Relaxed structures from a DFT study of an ordered monolayer of the thiol C10H5F17S (R-SH → RS* + H*, R = 1H,1H,2H,2H-perfluorodecyl, H* on a surface anion) on bare hexagonal La2O3(0001)

They can include metastable forms, forms that only their symmetry keeps from distorting, and reference structures, such as a clean host or a free molecule. Many lattices were held, and may come from another functional. Learned potentials proposed many of the starting structures, and made any amorphous part.

A slab (20 C, 34 F, 10 H, 16 La, 24 O and 2 S atoms), relaxed in rev-vdW-DF2 with the first 20 atoms held:
106
Lattice="-7.8573 0 0 0 -6.8046 0 0 0 42" pbc="T T F"
O -5.894 -5.671 1
O -1.966 -5.671 1
O -3.93 -2.268 1
O -0.001 -2.268 1
La -3.93 -4.537 1.603
La -0.001 -4.537 1.603
La -5.894 -1.135 1.603
La -1.965 -1.135 1.603
O -5.895 -3.402 3.106
O -1.966 -3.402 3.106
O -3.931 0 3.106
O -0.002 0 3.106
La -5.898 -5.674 4.585
La -1.969 -5.674 4.585
La -3.933 -2.271 4.585
La -0.005 -2.271 4.585
O -3.933 -4.539 5.241
O -0.004 -4.539 5.241
O -5.897 -1.137 5.241
O -1.969 -1.137 5.241
O -5.901 -5.696 6.956
O -1.965 -5.695 6.959
O -3.937 -2.229 7.277
O 0 -2.228 7.297
La -3.936 -4.597 7.725
La -0.002 -4.598 7.729
La -1.974 -1.046 7.739
La -5.894 -1.035 7.762
O -3.964 -6.428 9.266
O 0 -6.41 9.298
O -5.857 -3.934 9.406
O -1.955 -3.94 9.386
O -1.999 -1.338 10.198
O -5.929 -1.338 10.266
La -3.952 -2.438 10.584
La -0.034 -2.433 10.578
La -5.867 -5.862 10.792
La -1.956 -5.867 10.75
O -3.846 -4.506 11.834
O -7.819 -4.411 11.851
H -0.002 -4.863 12.724
H -3.967 -4.771 12.77
S -0.129 -0.446 12.831
S -4.001 -0.608 12.88
H -5.353 -2.664 12.988
C -4.989 -1.906 13.713
H -5.892 -1.419 14.099
H -1.862 -1.154 14.32
H -0.451 -2.258 14.418
C -0.765 -1.204 14.374
F -5.229 -4.71 14.466
H -3.264 -3.017 14.475
C -4.215 -2.594 14.84
C -5.015 -3.731 15.444
H -0.519 -6.18 15.526
H -3.968 -1.865 15.627
H -6.998 -0.484 15.624
C -0.239 -0.44 15.587
F -6.274 -3.319 15.83
F -3.032 -4.68 16.349
C -4.361 -4.497 16.647
F -4.949 -5.725 16.752
F -0.841 -2.355 16.919
C -0.796 -0.972 16.9
F -2.096 -0.537 17.08
F -4.076 -2.476 17.86
F -6.509 -0.957 17.87
C -4.483 -3.773 18.031
F -7.774 -5.941 18.1
C -7.785 -0.509 18.108
F -5.794 -3.785 18.403
F -2.317 -4.17 18.947
F -3.851 -5.751 19.211
C -3.637 -4.404 19.195
C -0.335 -1.006 19.536
F -0.106 -2.35 19.596
F -1.665 -0.777 19.737
F -6.064 -0.276 20.343
F -4.059 -2.458 20.523
C -4.015 -3.82 20.612
C -7.387 -0.285 20.681
F -7.835 -5.803 20.759
F -5.254 -4.283 20.946
F -1.793 -3.687 21.484
F -2.928 -5.573 21.802
C -3.022 -4.21 21.763
F -7.007 -2.211 22.039
C -7.517 -0.947 22.099
F -0.985 -1.011 22.425
F -5.431 -0.133 22.914
C -3.437 -3.693 23.184
F -3.506 -2.33 23.158
C -6.759 -0.171 23.235
F -7.239 -5.699 23.297
F -4.662 -4.19 23.52
F -1.22 -3.59 24.129
C -2.457 -4.088 24.339
F -2.375 -5.43 24.466
F -6.526 -2.11 24.638
C -6.894 -0.796 24.665
F -0.337 -0.706 25.067
F -2.938 -3.573 25.495
F -4.7 -0.288 25.52
F -6.268 -5.581 25.825
C -6.016 -0.102 25.761
F -6.316 -0.659 26.957

A slab (20 C, 34 F, 10 H, 16 La, 24 O and 2 S atoms), relaxed in rev-vdW-DF2 with the first 20 atoms held:
106
Lattice="-7.8573 0 0 0 -6.8046 0 0 0 42" pbc="T T F"
O -5.894 -5.671 1
O -1.966 -5.671 1
O -3.93 -2.268 1
O -0.001 -2.268 1
La -3.93 -4.537 1.603
La -0.001 -4.537 1.603
La -5.894 -1.135 1.603
La -1.965 -1.135 1.603
O -5.895 -3.402 3.106
O -1.966 -3.402 3.106
O -3.931 0 3.106
O -0.002 0 3.106
La -5.898 -5.674 4.585
La -1.969 -5.674 4.585
La -3.933 -2.271 4.585
La -0.005 -2.271 4.585
O -3.933 -4.539 5.241
O -0.004 -4.539 5.241
O -5.897 -1.137 5.241
O -1.969 -1.137 5.241
O -1.935 -5.63 7.019
O -4.007 -2.221 7.034
O -5.902 -5.727 7.15
O -7.814 -2.324 7.152
La -0.003 -4.594 7.719
La -3.895 -4.501 7.735
La -2.006 -1.118 7.691
La -5.905 -1.155 7.776
O -0.583 -0.288 9.322
O -3.676 -6.529 9.446
O -5.246 -3.61 9.446
O -2.167 -3.121 9.368
O -7.699 -4.531 10.126
O -5.993 -1.038 10.372
La -1.823 -5.603 10.733
La -0.096 -2.247 10.652
La -3.935 -2.126 10.743
La -5.702 -5.57 10.844
O -3.792 -4.279 11.887
O -1.749 -1.019 11.858
H -3.803 -4.572 12.823
H -2.128 -1.004 12.769
S -0.139 -4.418 12.904
S -4.301 -0.336 13.166
H -6.577 -0.68 13.975
H -1.968 -5.151 14.281
C -5.567 -0.805 14.4
C -0.975 -4.727 14.512
H -5.431 -1.866 14.661
H -1.53 -2.633 14.86
H -0.415 -5.506 15.042
H -5.612 -5.674 15.383
C -1.13 -3.498 15.414
C -5.384 -6.724 15.63
H -0.157 -3.206 15.839
H -4.337 -6.763 15.97
F -3.414 -3.756 16.057
F -7.59 -0.414 16.409
C -2.111 -3.806 16.544
C -6.255 -0.356 16.787
F -1.922 -5.089 17.013
F -5.91 -1.628 17.192
F -2.394 -1.583 17.308
F -6.546 -4.948 17.554
C -2.008 -2.823 17.757
C -6.126 -6.183 17.994
F -0.689 -2.765 18.119
F -4.795 -6.102 18.302
F -4.163 -3.234 18.691
F -0.394 -6.571 18.974
C -2.844 -3.188 19.039
C -6.923 -6.548 19.288
F -2.451 -4.421 19.47
F -6.535 -0.988 19.692
F -3.093 -0.948 19.833
F -7.07 -4.3 20.076
C -2.677 -2.182 20.242
C -6.705 -5.55 20.483
F -1.353 -2.122 20.573
F -5.376 -5.546 20.797
F -4.81 -2.608 21.234
F -0.988 -5.915 21.477
C -3.48 -2.574 21.541
C -7.515 -5.907 21.782
F -3.082 -3.815 21.944
F -7.143 -0.349 22.195
F -3.666 -0.334 22.365
F -7.693 -3.662 22.578
C -3.279 -1.585 22.75
C -7.291 -4.905 22.972
F -1.955 -1.561 23.083
F -5.959 -4.87 23.271
F -5.419 -1.962 23.759
F -1.544 -5.316 24.026
C -4.084 -1.963 24.042
C -0.205 -5.268 24.286
F -3.715 -3.209 24.459
F -7.65 -6.491 24.733
F -4.241 -6.538 24.949
F -0.412 -3.016 25.129
C -3.877 -0.996 25.257
C -0.002 -4.257 25.466
F -2.592 -0.995 25.673
F -6.564 -4.204 25.846
F -4.657 -1.433 26.275
F -0.742 -4.684 26.516

A slab (20 C, 34 F, 10 H, 16 La, 24 O and 2 S atoms), relaxed in rev-vdW-DF2 with the first 20 atoms held:
106
Lattice="-7.8573 0 0 0 -6.8046 0 0 0 42" pbc="T T F"
O -5.894 -5.671 1
O -1.966 -5.671 1
O -3.93 -2.268 1
O -0.001 -2.268 1
La -3.93 -4.537 1.603
La -0.001 -4.537 1.603
La -5.894 -1.135 1.603
La -1.965 -1.135 1.603
O -5.895 -3.402 3.106
O -1.966 -3.402 3.106
O -3.931 0 3.106
O -0.002 0 3.106
La -5.898 -5.674 4.585
La -1.969 -5.674 4.585
La -3.933 -2.271 4.585
La -0.005 -2.271 4.585
O -3.933 -4.539 5.241
O -0.004 -4.539 5.241
O -5.897 -1.137 5.241
O -1.969 -1.137 5.241
O -5.895 -5.695 6.954
O -1.969 -5.69 6.956
O -3.94 -2.232 7.291
O 0 -2.226 7.291
La -7.855 -4.598 7.721
La -3.938 -4.601 7.729
La -1.976 -1.041 7.734
La -5.896 -1.03 7.772
O -7.853 -6.427 9.274
O -3.968 -6.425 9.265
O -5.89 -3.927 9.412
O -1.917 -3.949 9.396
O -2.013 -1.337 10.189
O -5.929 -1.333 10.299
La -0.047 -2.436 10.548
La -3.955 -2.441 10.59
La -5.882 -5.863 10.815
La -1.926 -5.875 10.752
O -3.828 -4.527 11.822
O -7.847 -4.396 11.859
H -3.956 -4.792 12.755
H -7.805 -4.561 12.819
S -0.015 -0.549 12.768
S -3.941 -0.657 12.908
H -5.325 -2.678 12.968
C -4.951 -1.948 13.716
H -5.855 -1.458 14.091
H -1.835 -6.788 14.276
F -5.361 -4.724 14.296
C -0.736 -6.764 14.352
H -0.41 -5.726 14.537
H -3.277 -3.13 14.491
C -4.231 -2.7 14.841
H -0.542 -1.902 15.301
C -5.101 -3.835 15.351
C -0.252 -0.855 15.489
H -7.014 -0.818 15.556
F -6.343 -3.386 15.749
H -3.997 -2.02 15.675
F -3.186 -4.925 16.224
F -5.143 -5.955 16.441
C -4.518 -4.739 16.493
C -0.795 -0.455 16.845
F -2.168 -0.637 16.9
F -0.547 -5.924 17.094
F -0.525 -2.607 17.772
C -4.685 -4.177 17.949
F -6.649 -1.204 17.855
F -4.212 -2.89 17.965
C -0.155 -1.304 17.989
F -6.016 -4.169 18.24
F -4.245 -6.322 18.89
F -2.591 -4.829 18.875
C -3.931 -5.004 19.058
C -0.518 -0.914 19.459
F -1.877 -0.966 19.597
F -0.089 -6.442 19.68
F -0.357 -3.117 20.351
F -6.381 -1.852 20.371
C -4.287 -4.593 20.536
C -7.736 -1.853 20.546
F -5.632 -4.735 20.725
F -3.941 -3.282 20.7
F -3.961 -6.752 21.497
F -2.217 -5.364 21.462
C -3.568 -5.452 21.641
C -0.173 -1.438 22.034
F -1.525 -1.467 22.229
F -7.571 -0.169 22.236
F -7.744 -3.662 22.868
F -5.998 -2.279 22.948
C -3.885 -5.017 23.113
C -7.353 -2.374 23.099
F -5.233 -5.078 23.323
F -3.454 -3.737 23.305
F -1.874 -5.871 24.13
C -3.222 -5.898 24.225
F -3.648 -0.373 24.156
C -7.691 -2.034 24.59
F -1.176 -2.182 24.794
F -7.338 -0.742 24.852
F -3.577 -5.392 25.429
F -7.285 -4.236 25.482
C -6.965 -2.934 25.647
F -5.624 -2.795 25.572
F -7.37 -2.544 26.878

A slab (20 C, 34 F, 10 H, 16 La, 24 O and 2 S atoms), relaxed in rev-vdW-DF2 with the first 20 atoms held:
106
Lattice="-7.8573 0 0 0 -6.8046 0 0 0 42" pbc="T T F"
O -5.894 -5.671 1
O -1.966 -5.671 1
O -3.93 -2.268 1
O -0.001 -2.268 1
La -3.93 -4.537 1.603
La -0.001 -4.537 1.603
La -5.894 -1.135 1.603
La -1.965 -1.135 1.603
O -5.895 -3.402 3.106
O -1.966 -3.402 3.106
O -3.931 0 3.106
O -0.002 0 3.106
La -5.898 -5.674 4.585
La -1.969 -5.674 4.585
La -3.933 -2.271 4.585
La -0.005 -2.271 4.585
O -3.933 -4.539 5.241
O -0.004 -4.539 5.241
O -5.897 -1.137 5.241
O -1.969 -1.137 5.241
O -3.973 -2.26 7.042
O -6 -5.675 7.114
O -1.862 -5.743 7.077
O -7.813 -2.227 7.177
La -3.889 -4.593 7.743
La -0.07 -4.469 7.738
La -2.029 -1.198 7.734
La -5.819 -1.08 7.725
O -2.193 -3.529 9.147
O -3.902 -6.655 9.196
O -5.105 -3.799 9.64
O -6.22 -1.104 10.134
O -1.487 -0.938 10.066
O -7.767 -4.804 10.164
La -3.841 -2.134 10.623
La -2.005 -5.625 10.767
La -5.752 -5.732 10.855
La -0.036 -2.436 10.967
O -3.814 -6.79 12.122
O -2.129 -3.404 12.076
S -5.556 -3.392 12.761
S -0.051 -0.034 12.827
H -2.286 -3.395 13.04
H -3.948 -6.754 13.089
H -3.907 -2.003 13.843
H -1.983 -6.54 14.244
C -4.622 -2.764 14.2
C -0.9 -6.621 14.432
H -0.419 -4.49 14.548
H -4.042 -3.592 14.629
H -6.324 -1.551 14.799
H -0.746 -0.718 15.044
C -0.404 -5.386 15.192
C -5.531 -2.157 15.269
H -7.223 -5.533 15.524
F -4.547 -0.007 15.564
H -6.007 -2.952 15.86
F -2.545 -4.69 15.958
C -4.743 -1.239 16.19
C -1.298 -5.13 16.394
F -3.488 -1.74 16.451
F -0.735 -2.854 16.737
F -1.513 -6.296 17.091
F -6.745 -0.595 17.25
C -0.75 -4.063 17.392
C -5.468 -1.008 17.549
F -7.312 -4.404 17.683
F -4.841 -5.561 17.959
F -5.537 -2.227 18.167
C -4.834 -6.793 18.549
F -2.839 -3.641 18.455
C -1.533 -3.912 18.745
F -3.546 -0.366 18.779
F -1.137 -1.586 19.091
F -1.459 -5.103 19.407
F -6.9 -6.5 19.725
C -0.995 -2.792 19.708
C -5.569 -6.708 19.94
F -7.527 -3.024 19.932
F -5.257 -4.366 20.282
F -5.402 -1.098 20.576
C -5.037 -5.569 20.882
F -3.054 -2.591 20.909
F -3.694 -5.748 21.044
C -1.712 -2.744 21.108
F -1.501 -0.391 21.454
F -1.485 -3.927 21.745
C -1.221 -1.585 22.049
F -7.053 -5.39 22.149
F -7.727 -1.692 22.212
C -5.704 -5.536 22.305
F -5.523 -3.18 22.665
F -5.457 -6.716 22.942
C -5.196 -4.376 23.228
F -3.839 -4.459 23.348
F -3.222 -1.442 23.352
C -1.871 -1.584 23.477
F -1.599 -6.03 23.894
F -1.601 -2.763 24.107
C -1.372 -0.444 24.426
C -5.773 -4.38 24.682
F -7.123 -4.331 24.672
F -0.051 -0.574 24.687
F -5.307 -3.282 25.322
F -5.375 -5.476 25.363
F -2.052 -0.539 25.593

A slab (20 C, 34 F, 10 H, 20 La, 30 O and 2 S atoms), relaxed in rev-vdW-DF2 with the first 25 atoms held:
116
Lattice="-9.8216 3.4023 0 0 -6.8046 0 0 0 42" pbc="T T F"
O -1.966 -5.671 1
O -7.859 -2.269 1
O -3.93 -2.269 1
O -0.001 -2.269 1
O -5.894 1.134 1
La -3.93 -4.537 1.603
La -0.001 -4.537 1.603
La -5.894 -1.135 1.603
La -1.965 -1.135 1.603
La -7.858 2.267 1.603
O -5.895 -3.402 3.106
O -1.966 -3.402 3.106
O -7.859 0 3.106
O -3.931 0 3.106
O -0.002 0 3.106
La -1.969 -5.674 4.585
La -7.862 -2.271 4.585
La -3.933 -2.271 4.585
La -0.005 -2.271 4.585
La -5.898 1.131 4.585
O -3.933 -4.539 5.241
O -0.004 -4.539 5.241
O -5.897 -1.137 5.241
O -1.968 -1.137 5.241
O -7.861 2.265 5.241
O -0.051 -2.331 7.009
O -5.838 1.076 6.989
O -1.938 -5.665 7.074
O -3.968 -2.202 7.051
O -7.86 -2.214 7.203
La -3.933 -4.501 7.723
La -5.895 -1.094 7.714
La -1.939 -1.146 7.7
La -7.844 2.207 7.692
La -0.043 -4.523 7.751
O -2.311 -3.188 9.213
O -9.591 3.01 9.245
O -5.932 -3.882 9.281
O -7.862 0.318 9.262
O -3.697 0.295 9.399
O -0.169 -4.659 10.346
O -5.884 -1.25 10.301
La -7.904 -2.291 10.531
La -9.756 1.071 10.707
La -5.914 1.05 10.7
La -3.805 -2.136 10.766
La -2.073 -5.778 10.905
O -1.788 -1.169 11.352
O -3.867 -4.289 11.85
O -7.772 2.412 11.801
H -9.703 -2.491 12.692
H -7.874 2.157 12.741
H -4.106 -4.549 12.768
S -8.267 -0.5 12.918
S -4.327 -0.018 13.025
H -5.352 -2.236 13.123
C -9.462 -1.766 13.5
H -0.585 -4.68 13.801
C -5.043 -1.466 13.861
F -0.205 -1.154 14.113
H -5.982 -1.126 14.325
H -7.893 -2.964 14.386
H -3.223 -2.541 14.462
F -5.411 -4.094 14.739
C -8.868 -2.541 14.675
C -4.126 -2.097 14.915
C -9.747 3.125 15.156
H -8.683 -1.863 15.52
H -3.796 -1.339 15.643
F -1.141 0.184 15.614
C -4.904 -3.173 15.651
F -7.916 1.757 15.766
F -0.516 -3.078 16.031
F -3.032 -4.567 16.073
F -5.992 -2.61 16.292
C -9.05 2.317 16.296
F -5.366 0.824 16.62
C -4.086 -3.968 16.714
C -0.053 -2.215 16.992
F -8.686 -3.582 17.257
F -8.142 -0.405 17.339
C -4.874 -5.065 17.511
F -3.592 -3.052 17.606
F -1.119 -1.643 17.613
F -3.127 0.182 17.875
C -9.044 0.348 18.04
F -0.73 -4.884 18.118
F -5.917 -4.459 18.146
C -4.025 0.94 18.569
F -5.544 -0.89 18.704
C -0.077 -4.012 18.943
F -8.367 1.198 18.862
F -3.348 -4.995 19.374
F -7.994 -2.007 19.406
C -4.874 -0.003 19.498
F -0.993 -3.272 19.629
F -2.973 -1.4 19.941
F -0.488 -0.04 19.864
C -9.06 -1.411 20.011
F -5.776 0.752 20.189
F -5.138 -2.923 20.409
C -4.035 -0.809 20.556
C -0.046 -5.92 20.765
F -8.603 -0.516 20.938
F -7.988 -3.916 21.337
C -4.839 -1.932 21.295
F -1.119 -5.344 21.38
F -3.573 0.071 21.494
F -6.002 -1.412 21.789
C -9.072 -3.303 21.861
F -2.871 -3.057 22.107
F -0.074 -0.846 22.374
C -4.081 -2.595 22.494
F -4.82 -3.637 22.94
F -8.677 -2.486 22.86
F -3.913 -1.722 23.509

A slab (20 C, 34 F, 10 H, 20 La, 30 O and 2 S atoms), relaxed in rev-vdW-DF2 with the first 25 atoms held:
116
Lattice="-9.8216 3.4023 0 0 -6.8046 0 0 0 42" pbc="T T F"
O -1.966 -5.671 1
O -7.859 -2.269 1
O -3.93 -2.269 1
O -0.001 -2.269 1
O -5.894 1.134 1
La -3.93 -4.537 1.603
La -0.001 -4.537 1.603
La -5.894 -1.135 1.603
La -1.965 -1.135 1.603
La -7.858 2.267 1.603
O -5.895 -3.402 3.106
O -1.966 -3.402 3.106
O -7.859 0 3.106
O -3.931 0 3.106
O -0.002 0 3.106
La -1.969 -5.674 4.585
La -7.862 -2.271 4.585
La -3.933 -2.271 4.585
La -0.005 -2.271 4.585
La -5.898 1.131 4.585
O -3.933 -4.539 5.241
O -0.004 -4.539 5.241
O -5.897 -1.137 5.241
O -1.968 -1.137 5.241
O -7.861 2.265 5.241
O -3.966 -2.302 7.002
O -9.798 1.105 7.015
O -7.934 -2.256 7.081
O -5.839 1.149 7.062
O -1.95 -5.643 7.203
La -3.908 -4.502 7.726
La -1.979 -1.183 7.685
La -5.924 -1.14 7.7
La -7.845 2.259 7.704
La -0.015 -4.479 7.786
O -1.923 -2.963 9.161
O -7.523 0.101 9.31
O -6.287 -3.38 9.392
O -4.202 -0.504 9.376
O -9.647 3 9.414
O -3.849 -4.701 10.153
O -0.04 -4.594 10.382
La -3.85 -2.396 10.727
La -0.1 -2.3 10.745
La -5.817 1.026 10.667
La -7.94 -2.409 10.768
La -1.925 -5.862 10.926
O -1.997 -1.274 11.543
O -7.757 2.038 11.802
O -5.938 -1.228 11.851
H -7.95 2.262 12.739
H -5.879 -1.148 12.824
S -3.734 -4.516 12.869
H -8.368 -0.712 12.905
S -9.786 -2.729 13.186
H -0.124 -3.745 13.647
C -9.126 -1.084 13.634
H -2.767 -2.146 14.144
C -3.277 -4.23 14.614
H -2.282 -4.678 14.763
F -6.484 0.111 14.776
C -3.255 -2.728 14.947
C -8.494 -1.153 15.029
F -8.378 1.243 14.957
H -4.279 -2.342 15.079
H -7.788 -2 15.093
H -3.98 -4.76 15.269
C -7.733 0.104 15.403
H -9.286 -1.34 15.767
F -1.131 -2.807 15.982
F -1.788 -0.228 15.978
C -2.464 -2.499 16.219
F -5.975 2.068 16.711
C -2.505 -1.051 16.805
F -3.809 -0.624 16.806
C -7.498 0.234 16.944
F -2.898 -3.352 17.213
F -6.571 -0.714 17.292
F -8.077 2.513 17.263
C -7.044 1.644 17.458
F -8.669 -0.067 17.581
F -0.696 -5.706 18.063
F -0.778 -1.638 18.341
C -1.949 -0.94 18.271
F -2.852 -5.587 18.615
C -1.699 0.516 18.792
F -5.175 -3.253 18.951
C -6.623 1.663 18.972
F -2.861 -1.513 19.111
F -5.507 0.892 19.101
F -7.336 -2.871 19.283
C -6.306 -3.72 19.557
F -7.632 1.12 19.718
C -1.293 -6.216 20.309
F -1.692 -3.849 20.267
F -9.41 -1.143 20.334
F -0.248 -0.263 20.52
C -0.851 -4.786 20.792
F -5.852 -1.334 20.992
C -6.093 -3.717 21.117
F -2.356 0.186 21.067
F -4.027 -2.554 21.355
F -5.36 -4.807 21.489
C -5.355 -2.435 21.633
F -7.318 -3.792 21.717
C -0.855 -4.631 22.352
F -0.824 -2.237 22.391
F -8.704 0.148 22.577
F -2.143 -4.631 22.802
F -0.188 -5.69 22.902
C -0.193 -3.321 22.892
C -5.482 -2.18 23.169
F -6.744 -1.849 23.51
F -4.665 -1.155 23.502
F -5.108 -3.28 23.862
F -0.313 -3.308 24.24

A slab (20 C, 34 F, 10 H, 20 La, 30 O and 2 S atoms), relaxed in rev-vdW-DF2 with the first 25 atoms held:
116
Lattice="-9.8216 3.4023 0 0 -6.8046 0 0 0 42" pbc="T T F"
O -1.966 -5.671 1
O -7.859 -2.269 1
O -3.93 -2.269 1
O -0.001 -2.269 1
O -5.894 1.134 1
La -3.93 -4.537 1.603
La -0.001 -4.537 1.603
La -5.894 -1.135 1.603
La -1.965 -1.135 1.603
La -7.858 2.267 1.603
O -5.895 -3.402 3.106
O -1.966 -3.402 3.106
O -7.859 0 3.106
O -3.931 0 3.106
O -0.002 0 3.106
La -1.969 -5.674 4.585
La -7.862 -2.271 4.585
La -3.933 -2.271 4.585
La -0.005 -2.271 4.585
La -5.898 1.131 4.585
O -3.933 -4.539 5.241
O -0.004 -4.539 5.241
O -5.897 -1.137 5.241
O -1.968 -1.137 5.241
O -7.861 2.265 5.241
O -7.953 -2.34 7
O -3.876 -2.333 7
O -1.984 -5.641 7.067
O -9.791 1.195 7.078
O -5.891 1.178 7.168
La -3.9 -4.523 7.748
La -0.009 -4.497 7.747
La -5.918 -1.212 7.676
La -2.009 -1.117 7.702
La -7.839 2.288 7.706
O -5.888 -3.127 9.218
O -4.196 -0.415 9.222
O -1.681 -3.065 9.259
O -7.772 -0.487 9.251
O -0.312 -6.473 9.504
O -3.753 -4.692 10.32
O -7.872 2.148 10.317
La -5.842 1.078 10.51
La -7.812 -2.353 10.69
La -3.95 -2.336 10.659
La -0.153 -2.063 10.765
La -1.867 -5.737 11.108
O -2.169 -1.137 11.502
O -5.937 -1.022 11.78
O -9.698 -0.876 11.759
H -9.611 -1.07 12.718
H -5.841 -1.088 12.749
S -4.953 -4.122 12.857
S -9.413 -3.376 13.065
H -9.05 1.008 13.247
C -9.351 1.826 13.932
H -1.711 -1.736 13.971
F -1.602 -4.138 14.129
H -6.783 -3.133 14.13
C -5.77 -3.488 14.377
C -0.853 -1.917 14.639
H -8.547 1.877 14.677
H -5.177 -2.639 14.758
H -6.398 1.354 15.045
C -0.906 -3.38 15.075
F -9.459 -0.521 15.144
C -5.837 -4.585 15.438
H -0.966 -1.26 15.514
H -4.827 -4.941 15.687
F -2.383 -5.861 16.149
F -2.905 -3.179 16.306
C -1.61 -3.618 16.443
F -7.718 -3.514 16.463
C -6.507 -4.134 16.725
F -0.347 -5.571 16.996
C -1.62 -5.09 16.994
F -7.816 0.74 17.101
F -5.731 -3.213 17.401
F -0.984 -2.831 17.368
F -5.677 0.673 17.692
C -6.794 1.465 17.67
F -3.303 -0.546 18.223
C -2.2 -5.233 18.449
F -3.418 -4.622 18.479
F -1.157 -0.543 18.784
C -2.348 0.096 18.959
F -8.085 -3.992 19.168
C -7.185 1.788 19.151
F -1.359 -4.605 19.32
F -7.161 -0.582 19.462
F -9.128 0.456 19.489
F -6.066 -4.627 19.828
C -7.821 0.542 19.871
F -2.572 -2.375 20.344
F -4.601 -1.467 20.39
C -2.721 0.001 20.491
F -3.617 0.978 20.812
C -3.336 -1.382 20.889
F -1.583 0.198 21.22
F -8.593 -1.681 21.367
C -7.788 0.584 21.432
F -8.222 1.81 21.847
F -6.504 0.4 21.856
F -0.174 -3.504 22.04
C -8.699 -0.524 22.085
C -3.422 -1.646 22.429
F -4.113 -2.792 22.628
F -2.195 -1.784 22.972
F -4.066 -0.633 23.052
F -7.178 -1.58 23.588
C -8.327 -0.846 23.57
F -9.768 -2.763 23.655
F -8.121 0.324 24.246
C -9.414 -1.657 24.348
F -0.692 -4.311 24.576
F -8.901 -2.038 25.54

A slab (20 C, 34 F, 10 H, 20 La, 30 O and 2 S atoms), relaxed in rev-vdW-DF2 with the first 25 atoms held:
116
Lattice="-9.8216 3.4023 0 0 -6.8046 0 0 0 42" pbc="T T F"
O -1.966 -5.671 1
O -7.859 -2.269 1
O -3.93 -2.269 1
O -0.001 -2.269 1
O -5.894 1.134 1
La -3.93 -4.537 1.603
La -0.001 -4.537 1.603
La -5.894 -1.135 1.603
La -1.965 -1.135 1.603
La -7.858 2.267 1.603
O -5.895 -3.402 3.106
O -1.966 -3.402 3.106
O -7.859 0 3.106
O -3.931 0 3.106
O -0.002 0 3.106
La -1.969 -5.674 4.585
La -7.862 -2.271 4.585
La -3.933 -2.271 4.585
La -0.005 -2.271 4.585
La -5.898 1.131 4.585
O -3.933 -4.539 5.241
O -0.004 -4.539 5.241
O -5.897 -1.137 5.241
O -1.968 -1.137 5.241
O -7.861 2.265 5.241
O -1.974 -5.717 7.019
O -7.842 -2.3 7.011
O -3.86 -2.259 7.07
O -5.986 1.147 7.101
O -9.818 1.176 7.152
La -3.951 -4.555 7.679
La 0.001 -4.553 7.683
La -5.873 -1.148 7.689
La -1.942 -1.115 7.769
La -7.904 2.322 7.792
O -9.781 -2.856 9.202
O -2.376 -3.873 9.341
O -5.617 -3.37 9.386
O -7.432 -0.484 9.411
O -4.154 0.003 9.36
O -1.728 -1.37 10.283
O -8.066 2.087 10.332
La -3.851 -2.317 10.647
La -5.939 1.093 10.643
La -1.871 -5.745 10.657
La -7.911 -2.315 10.755
La -9.807 1.105 11.46
O -9.82 -1.151 11.563
O -3.885 -4.539 11.801
O -5.845 -1.136 11.827
H -3.89 -4.593 12.776
H -5.698 -1.146 12.793
S -2.217 -0.823 12.98
S -7.334 2.339 12.997
H -0.404 -5.813 13.594
H -5.378 -4.17 14.349
C -2.165 0.141 14.546
H -3.002 0.857 14.532
C -0.812 -5.937 14.613
C -6.445 -4.306 14.593
F -1.817 -3.764 14.561
F -9.426 -0.523 14.741
H -7.32 -2.312 14.798
C -0.803 -4.515 15.134
H -0.075 -6.527 15.178
H -6.535 1.562 15.163
C -6.929 -3.118 15.439
F -4.872 -1.919 15.417
H -2.317 -0.519 15.409
H -7.739 -3.424 16.12
C -5.797 -2.53 16.26
F -7.04 -0.542 16.614
F -9.731 1.244 16.57
C -0.909 -4.359 16.676
F -5.117 -3.514 16.947
F -2.087 -2.325 16.96
F -2.091 -4.922 17.077
C -0.871 -2.884 17.228
F -9.71 -1.69 17.221
F -4.515 0.109 17.199
C -6.285 -1.471 17.295
C -5.184 -0.685 18.09
F -7.098 -2.127 18.178
F -4.306 -1.575 18.638
F -6.613 1.128 18.72
C -0.58 -2.76 18.764
F -9.132 2.662 18.768
F -1.521 -0.557 18.859
F -9.226 0.009 19.041
F -3.848 -5.121 19.213
C -0.451 -1.286 19.289
C -5.744 0.213 19.252
F -1.597 -3.375 19.436
F -6.411 -0.594 20.127
C -4.662 1.004 20.066
F -5.589 -3.623 20.38
F -0.588 -5.612 20.714
F -3.908 0.108 20.768
C -0.377 -1.182 20.858
C -5.287 -4.76 21.073
F -8.384 -3.043 21.084
F -9.344 1.27 21.336
C -9.71 -3.185 21.365
F -1.622 -1.421 21.366
F -6.437 1.542 21.608
F -3.075 -4.167 21.768
C -4.332 -4.392 22.256
F -4.595 -2.004 22.328
C -0.064 -6.344 22.899
C -4.759 -3.123 23.062
F -4.293 1.367 23.13
F -1.369 -6.29 23.24
F -9.309 -1.759 23.213
F -6.055 -3.214 23.443
F -9.284 2.882 23.609
F -3.986 -3.029 24.167
